KTaMoO6 in Cmm2, gap: G0W0, wavelength: 285, thickness: 500; an independent-particle absorption spectrum (r2SCAN, shifted to G0W0's gap); calculated optical absorption edge minus bandgap: 0.87 eV; refractive index n (λ = 285 nm): 3.25; birefringence (λ = 285 nm): 0.161
Sr3AsP in R-3, no. 148, gap: own, wavelength: 589, thickness: 500; DFT-r2SCAN; calculated optical absorption edge minus bandgap: 0.19 eV; calculated Kane parameter E_p for the transition across the lowest direct bandgap: 2.25 eV; spread in the absorption edge across light polarizations: 0.20 eV; α at λ = 589 nm: 32.89 per μm; photovoltaic efficiency limit for an absorber thickness of 500 nm: 25.7 %
BaSbSe2I in Cmcm, no. 63, gap: HSE06, wavelength: 589, thickness: 500; an independent-particle absorption spectrum (PBE, shifted to HSE06's gap); calculated optical absorption edge minus bandgap: 0.61 eV; spread in the absorption edge across light polarizations: 0.61 eV; α at λ = 589 nm: 5.75 per μm; photovoltaic efficiency limit for an absorber thickness of 500 nm: 18.4 %
KZnSiP2 in C2/m, no. 12, gap: own, wavelength: 589, thickness: 500; DFT-r2SCAN; calculated optical absorption edge minus bandgap: 1.01 eV; calculated Kane parameter E_p for the transition across the lowest direct bandgap: 0.02 eV; spread in the absorption edge across light polarizations: 0.11 eV; α at λ = 589 nm: 4.64 per μm; photovoltaic efficiency limit for an absorber thickness of 500 nm: 9.7 %
NaInTe2 in I4/mcm, no. 140; an independent-particle absorption spectrum (r2SCAN+rVV10, shifted to G0W0's gap); calculated optical absorption edge minus bandgap: 1.00 eV
CaCdPI in P63mc, gap: HSE06, wavelength: 589, thickness: 500; an independent-particle absorption spectrum (r2SCAN, shifted to HSE06's gap); calculated optical absorption edge minus bandgap: 0.04 eV; refractive index n (λ = 589 nm): 2.80; birefringence (λ = 589 nm): 0.258
LiAgNb2O6 in Cc, gap: HSE06, wavelength: 1310, thickness: 500; an independent-particle absorption spectrum (r2SCAN+rVV10, shifted to HSE06's gap); calculated optical absorption edge minus bandgap: 0.18 eV; refractive index n (λ = 1310 nm): 2.33; birefringence (λ = 1310 nm): 0.054
TaNbTe2I2 in Cm, no. 8, gap: G0W0, wavelength: 1064, thickness: 500; an independent-particle absorption spectrum (r2SCAN+rVV10, shifted to G0W0's gap); calculated optical absorption edge minus bandgap: 0.03 eV
Ca2BN2Cl in R-3m, no. 166, gap: own, wavelength: 589, thickness: 500; DFT-r2SCAN; calculated optical absorption edge minus bandgap: 1.04 eV; calculated Kane parameter E_p for the transition across the lowest direct bandgap: 0.00 eV; spread in the absorption edge across light polarizations: 0.29 eV; α at λ = 589 nm: 0.00 per μm; photovoltaic efficiency limit for an absorber thickness of 500 nm: 0.0 %; refractive index n (λ = 589 nm): 1.95
Ge2ICl3 in Cm, gap: HSE06, wavelength: 589, thickness: 500; an independent-particle absorption spectrum (r2SCAN, shifted to HSE06's gap); calculated optical absorption edge minus bandgap: 0.00 eV; birefringence (λ = 589 nm): 0.844
LiGeBr3 in R-3, no. 148, gap: G0W0, wavelength: 589, thickness: 500; an independent-particle absorption spectrum (r2SCAN+rVV10, shifted to G0W0's gap); calculated optical absorption edge minus bandgap: 0.05 eV; refractive index n (λ = 589 nm): 2.18; birefringence (λ = 589 nm): 0.004
Na16PdO7 in Fm-3m, no. 225, gap: G0W0, wavelength: 589, thickness: 500; an independent-particle absorption spectrum (r2SCAN, shifted to G0W0's gap); calculated optical absorption edge minus bandgap: 0.10 eV; refractive index n (λ = 589 nm): 2.11; birefringence (λ = 589 nm): 0.000
HfGeSb2Te6 in Cm, gap: G0W0, wavelength: 1064, thickness: 500; an independent-particle absorption spectrum (r2SCAN+rVV10, shifted to G0W0's gap); calculated optical absorption edge minus bandgap: 0.20 eV; α at λ = 1064 nm: 2.32 per μm; refractive index n (λ = 1064 nm): 4.46; birefringence (λ = 1064 nm): 0.570
6H hexagonal perovskite Ba3SrTa2O9, gap: HSE06, wavelength: 589, thickness: 500; an independent-particle absorption spectrum (r2SCAN+rVV10, shifted to HSE06's gap); calculated optical absorption edge minus bandgap: 0.14 eV; refractive index n (λ = 589 nm): 1.96; birefringence (λ = 589 nm): 0.068
Cs2LiAlCl6 in Fm-3m, no. 225, gap: HSE06, wavelength: 589, thickness: 500; an independent-particle absorption spectrum (r2SCAN+rVV10, shifted to HSE06's gap); calculated optical absorption edge minus bandgap: 0.34 eV; spread in the absorption edge across light polarizations: 0.00 eV; α at λ = 589 nm: 0.00 per μm; photovoltaic efficiency limit for an absorber thickness of 500 nm: 0.0 %; refractive index n (λ = 589 nm): 1.77; birefringence (λ = 589 nm): 0.000
SnS in P21/m, gap: HSE06, wavelength: 589, thickness: 500; an independent-particle absorption spectrum (r2SCAN, shifted to HSE06's gap); calculated optical absorption edge minus bandgap: 0.58 eV; spread in the absorption edge across light polarizations: 0.18 eV; α at λ = 589 nm: 26.34 per μm; photovoltaic efficiency limit for an absorber thickness of 500 nm: 12.6 %; refractive index n (λ = 589 nm): 5.29; birefringence (λ = 589 nm): 1.166; vs measured: SnS (orthorhombic): refractive index = 3.6 (single crystal, infrared, extrapolated to zero wavelength, excluding lattice and free-carrier parts, infrared reflection)